Calculated properties

[MS1] Pd5Sn7 (I4mm), In substituting for Sn (site 2 of 3), 1 in 21: D(E) averaged from about 0.4 eV below to about 0.4 eV above EF = 0.344 states/eV per atom
[DFT (r2SCAN)] Sc5SbSe4 (C2/m), Cl substituting for Se (site 1 of 2), 1 in 12: energy of substitution = 0.90 eV
[hybrid DFT (HSE06)] monoclinic YScO4 (yttrium scandium oxide) (Cm): average volume per atom = 11.7 A^3/atom
[PBEsol+DMFT] cubic ordered Hf0.25Zr0.75CoNiIn (P-43m): maximum PM-phase persistent d-shell moment = 0.732 Bohr magnetons, instantaneous d-shell moment (maximum over sites) = 1.526 Bohr magnetons, quasiparticle mass enhancement = 2.067
[PET-MAD-S 1.6 (machine-learned potential)] trigonal Sr-Pt-Sn compound Sr2PtSn6(0001) surface (P-3m1), 12.0 Å thin film (remark: doubtful: the cells may differ in a second way, such as a distortion that only some of them made, so their differences needn't come from the stated change): E_surf = 0.66 J/m2
[DFT (r2SCAN)] orthorhombic Zr2ZnSi (zirconium zinc silicide) (Amm2): D(E) averaged from about 0.4 eV below to about 0.4 eV above EF = 0.593 states/eV per atom
[hybrid DFT (HSE06)] TiCuAl2 (R-3m), (11-20) surface, 5.6 Å film (remark: doubtful: it includes the strain energy of another functional's geometry): E_surf = 1.26 J/m2
[DFT (r2SCAN)] rhombohedral Pb7S6Se (R-3), neutral antisite Se on the S sublattice, pure-element reservoirs, 28-atom supercell: energy of formation = 0.07 eV
[hybrid DFT (HSE06)] skutterudite SrPt4Ge12: D(E) averaged from about 0.4 eV below to about 0.4 eV above EF = 0.413 states/eV per atom
[PBEsol+D3(BJ)] monoclinic SrIn2I4 (strontium indium iodide) (C2/m), (1 0 0) face, 18.2 Å thin film: valence band maximum below the vacuum level = 5.73 eV
[hybrid DFT (HSE06)] orthorhombic ordered Sb2Se1.5Te1.5(1 0 0) surface (Immm), 8.5 Å thin film (remark: doubtful): D(E) averaged from about 0.2 eV below to about 0.2 eV above EF = 0.291 states/eV per atom
[DFT-LDA] AlB2-type ScB2 (P6/mmm), O substituting for B, 1 in 16: D(E) averaged from about 0.4 eV below to about 0.4 eV above EF = 0.259 states/eV per atom
[DFT (PBEsol)] orthorhombic Ag-Cu compound Ag5Cu4 (Fmmm): formation energy per atom = 0.04 eV per atom
[MS1] orthorhombic Ca7Sn2GeN2 (Cmmm), neutral Ca vacancy defect (site 2 of 4), pure-element reservoirs, 24-atom supercell (remark: doubtful: it includes the strain energy of another functional's geometry): energy of formation = 2.58 eV
[DFT (PBEsol)] monoclinic BaPtO3 (barium platinum oxide) (C2/m): formation energy per atom = -1.64 eV per atom
[DFT (PBEsol)] Mn4FeNi5 (C2/m), neutral Mn vacancy (next to 2 Fe, 4 Mn and 8 Ni), 30-atom cell: D(E) averaged from about 0.4 eV below to about 0.4 eV above EF = 0.948 states/eV per atom, degree of spin polarisation around EF = -49.82 %, M_tot per cell = 58.31 Bohr magnetons, largest atomic spin magnetic moment = 3.428 Bohr magnetons
[DFT (r2SCAN)] Rh-Pt-Ni-Al compound RhPt2Ni2Al5, film, in (110) orientation,, roughly 8 angstroms thick, using the ordered phase's crystallographic axes: D(E) averaged from about 0.2 eV below to about 0.2 eV above EF = 0.393 states/eV per atom
[hybrid DFT (HSE06)] palmierite-type Ba3Nb2O8, Ir-on-Nb substitution, sublattice concentration 1/4 (remark: doubtful): energy of substitution = 9.48 eV
[MS-PBEl] Ta2NbWS8 (Pmm2), As substituting for S (site 4 of 4), 1 in 32 (remark: doubtful: it includes the strain energy of another functional's geometry): energy of substitution = 2.12 eV
[DFT (r2SCAN)] monoclinic Ti-Co compound Ti5Co2 (C2/c), neutral Co self-interstitial, Co-rich case, periodic cell with 28 atoms: energy of formation = 0.22 eV
[DFT-LDA] trigonal In3AlN3P (P3m1), C-on-N substitution (next to 1 Al), sublattice concentration 1/12 (remark: doubtful: it includes the strain energy of another functional's geometry): energy of substitution = 2.92 eV
[PBEsol+D3] triclinic Na3Pb2Cl8 (sodium lead chloride) (P-1): computed band gap Eg = 0.00 eV
[PBEsol+DMFT] MnS2 (manganese sulfide), Fe-on-Mn substitution in a sheet, 14.3% Fe substitution: maximum PM-phase persistent d-shell moment = 3.157 Bohr magnetons, instantaneous d-shell moment (maximum over sites) = 3.392 Bohr magnetons
[DFT-LDA] trigonal ordered Hf0.5Ti0.5Br3 (P-31m), Se-on-Br substitution, 16.7% Se substitution: D(E) averaged from about 0.4 eV below to about 0.4 eV above EF = 0.337 states/eV per atom, M_tot per cell = 0.000 Bohr magnetons, largest atomic spin magnetic moment = 0.000 Bohr magnetons